At the PET-OMat-S (machine-learned potential) level, HfZr2Cu (P4/mmm) (-0.8% biaxial strain in the (001) plane) shows an elastic strain energy of 1.106 meV per atom and a mean in-plane stress σ∥ (positive = tensile) of -1.094 GPa.

According to Stillinger-Weber (force field), Cd2Zn2S3Se (#35) (ε_[010] = +3.6%, uniaxial) has an elastic strain energy of 9.388 meV per atom and an axial stress under uniaxial loading (tensile positive) of 3.601 GPa.

According to DFT-PBEsol, hexagonal delafossite ScCuO2 (+3.38% shear deformation between [0001] and [11-20]) has an elastic strain energy of 0.852 meV per atom and a shearing stress of 0.640 GPa.

According to r2SCAN+D3(BJ), lithium hafnium chloride (Li2HfCl6) (#148) (ε_[11-20] = -2%, uniaxial) has an elastic strain energy of 1.369 meV per atom and an axial stress under uniaxial loading (tensile positive) of -1.005 GPa.

According to DFT-r2SCAN, 3R-silver gallium oxide (-3% strain along [0001], no Poisson relaxation) has an elastic strain energy of 16.38 meV per atom and an axial stress under uniaxial loading (tensile positive) of -14.87 GPa.

At the SevenNet-0 (machine-learned potential) level, BaSeBr (#71) (ε_[010] = -4.5%, uniaxial) shows an elastic strain energy of 4.796 meV per atom and an axial stress under uniaxial loading (tensile positive) of -0.944 GPa.

At the DFT (LDA) level, Pb2Ge2STe3 (#160) (biaxial ε∥ = +2.4%, (0001) plane) shows an elastic strain energy of 7.830 meV per atom and a mean in-plane stress σ∥ (positive = tensile) of 1.879 GPa.

At the PET-OMat-S (machine-learned potential) level, La2AgAuIn2Ga4 (#5) (biaxial ε∥ = -0.8%, (001) plane) shows an elastic strain energy of 1.159 meV per atom and a mean in-plane stress σ∥ (positive = tensile) of -1.010 GPa.

At the r2SCAN+D3(BJ) level, Sn3S2Se4 (#156) (ε_[0001] = -1%, uniaxial) shows an elastic strain energy of 0.219 meV per atom and an axial stress under uniaxial loading (tensile positive) of -0.279 GPa.

According to DFT-r2SCAN, ZrSi2C3 (#44) (ε_[010] = -1.5%, uniaxial) has an elastic strain energy of 1.842 meV per atom and an axial stress under uniaxial loading (tensile positive) of -3.239 GPa.

At the PET-OMat-S (machine-learned potential) level, MoAlB4 (#191) (ε_[1-100] = -2.4%, uniaxial) shows an elastic strain energy of 9.089 meV per atom and an axial stress under uniaxial loading (tensile positive) of -14.56 GPa.

At the PET-OMat-S (machine-learned potential) level, germanium dioxide (GeO2) (#46) (+2% strain along [100], no Poisson relaxation) shows an elastic strain energy of 2.484 meV per atom and an axial stress under uniaxial loading (tensile positive) of 2.048 GPa.

At the DFT-r2SCAN level, Ba3CaSe4 (#123) (ε_[110] = -3%, uniaxial) shows an elastic strain energy of 9.640 meV per atom and an axial stress under uniaxial loading (tensile positive) of -3.170 GPa.

At the DFT-r2SCAN level, V2MoO8 (Cmm2) (-1.5% uniaxial strain along [010]) shows an elastic strain energy of 2.021 meV per atom and an axial stress under uniaxial loading (tensile positive) of -3.177 GPa.

At the DFT-r2SCAN level, half-Heusler yttrium platinum antimonide (ε_[111] = -2.25%, uniaxial) shows an elastic strain energy of 5.414 meV per atom and an axial stress under uniaxial loading (tensile positive) of -3.275 GPa.

At the HISS level, MnAu2Ga (#225) (ε_[110] = -1.2%, uniaxial) (remark: doubtful: the k-mesh, or the interpolation on it, may be too coarse) shows an elastic strain energy of 0.315 meV per atom and an axial stress under uniaxial loading (tensile positive) of -0.523 GPa.

At the DFT-r2SCAN level, Mo3WO12 (P1) (-1.5% biaxial strain in the (001) plane) shows an elastic strain energy of 1.730 meV per atom and a mean in-plane stress σ∥ (positive = tensile) of -1.475 GPa.

At the DFT-r2SCAN level, Zr2Pt2GaSb (#122) (ε_[110] = +2.4%, uniaxial) shows an elastic strain energy of 6.483 meV per atom and an axial stress under uniaxial loading (tensile positive) of 4.194 GPa.

At the DFT-r2SCAN level, RbScO2 (#194) (ε_[1-100] = -2%, uniaxial) shows an elastic strain energy of 3.788 meV per atom and an axial stress under uniaxial loading (tensile positive) of -4.174 GPa.

According to PET-MAD-S 1.6 (machine-learned potential), TaNbMo6 (#123) (biaxial ε∥ = +1%, (100) plane) has an elastic strain energy of 3.067 meV per atom and a mean in-plane stress σ∥ (positive = tensile) of 2.892 GPa.

According to DFT-r2SCAN, MgCdHg3S5 (#160) (biaxial ε∥ = -1.5%, (10-10) plane) has an elastic strain energy of 2.655 meV per atom and a mean in-plane stress σ∥ (positive = tensile) of -1.116 GPa.

At the rigid-ion Morse (force field) level, orthorhombic calcium metagermanate perovskite (ε_[001] = +0.5%, uniaxial) shows an elastic strain energy of 0.255 meV per atom and an axial stress under uniaxial loading (tensile positive) of 1.556 GPa.

At the GFN1-xTB (tight binding) level, SiGe (#38) (+1.5% shear deformation between [100] and [001]) shows an elastic strain energy of 0.784 meV per atom and a shearing stress of 0.722 GPa.

At the HISS level, Sn2Ge5Si (#156) (ε_[0001] = +1.5%, uniaxial) shows an elastic strain energy of 2.696 meV per atom and an axial stress under uniaxial loading (tensile positive) of 2.319 GPa.